vdW-DF2 predicts that hexagonal B2InN3 [P63/m, hexagonal] (at 1 GPa) has an atomic volume of 12 Å³/atom.